First-principles data

HSE06 run on Ag₂Ba₂CaS₄ in C2/m, (010) facet, t_film = 4.0 Å finished: electron affinity χ = 1.76 eV
PBEsol run on AsB₄P₃ in P3m1, (112̄0) facet, t_film = 4.8 Å finished: electron affinity χ = 5.59 eV
rVV10 run on MgSnAt4 in C2/m, sheet, 1 layer finished: electron affinity χ = 3.67 eV
HSE06 run on Al₂GaPSb₂ in Imm2, (100) facet, t_film = 6.3 Å finished: electron affinity χ = 4.76 eV
r2SCAN run on LaOBr in P4/nmm, (101) surface, 14.3 Å film finished: electron affinity χ = 0.76 eV
N12 run on In3SeF7, sheet (remark: doubtful) finished: electron affinity χ = 4.23 eV
HSE06 run on ordered Mg₀.₂Zn₀.₈S₀.₈Te₀.₂ in R3m, (112̄0) facet, t_film = 7.9 Å finished: electron affinity χ = 3.10 eV
HSEsol run on ordered K₀.₂Na₀.₈I in I4/mmm, (110) facet, t_film = 9.8 Å finished: electron affinity χ = 1.87 eV
LDA run on ordered Cd₀.₂Zn₀.₈Se₀.₈Te₀.₂ in Imm2, (100) facet, t_film = 8.2 Å finished: electron affinity χ = 4.07 eV
LDA run on ordered InP₀.₄As₀.₆ in I4̄m2, (100) facet, t_film = 6.4 Å finished: electron affinity χ = 4.76 eV
PBEsol run on Br₂Cl₄Cs₂Te in I4/mmm, (101) facet, t_film = 12.2 Å finished: electron affinity χ = 3.60 eV
r2SCAN run on Fr2HgF2Cl2 in I4/mmm, (100) surface, 7.4 Å film finished: electron affinity χ = 3.05 eV
r2SCAN+D3(BJ) run on La2ZnVO6 in R-3, (11-20) surface, 5.6 Å film finished: electron affinity χ = 2.69 eV
TM run on NbO₄Rh, (001)-oriented slab, thickness ≈ 13 Å, indices referred to the ordered cell finished: electron affinity χ = 5.47 eV
HLE17 run on Ra₂Si in Fm3̄m, (111) facet, t_film = 9.3 Å finished: electron affinity χ = 1.98 eV
HSEsol run on ZrTi2SnSe8, neutral Se vacancy (next to 1 Sn and 2 Ti) in a sheet, 24-atom cell (remark: doubtful) finished: electron affinity χ = 5.10 eV
rVV10 run on VMoNbS6 in Cm, sheet, 1 layer finished: electron affinity χ = 5.96 eV
HSE06 run on InGa3N2Sb2 in R3m, (11-20) surface, 9.5 Å film finished: electron affinity χ = 4.36 eV
HSE06 run on ordered LaCuGe₀.₅Sn₀.₅ in P6̄m2, (112̄0) facet, t_film = 4.4 Å (remark: doubtful) finished: electron affinity χ = 3.28 eV
MS-B86bl run on CsAgBr2 in P4/nmm, (100) surface, 10.4 Å film finished: electron affinity χ = 2.68 eV
PBEsol run on Cd₂MgSSe₂ in Cmc2₁, (100) facet, t_film = 12.6 Å finished: electron affinity χ = 4.28 eV
TASK run on AuGeP₂ in I4̄2d, (110) facet, t_film = 7.8 Å finished: electron affinity χ = 5.02 eV
r2SCAN run on BeCsF₃ in P2₁2₁2₁, (100) facet, t_film = 9.6 Å finished: electron affinity χ = 0.40 eV
HSE12s run on ClCsHRb in R3m, (112̄0) facet, t_film = 4.5 Å finished: electron affinity χ = 0.72 eV